{"compound": "alpha-MnMoO4-type CrVO4", "method": "r2SCAN+U", "calculated electronic band gap with the voids filled by Li atoms [eV]": 0.99}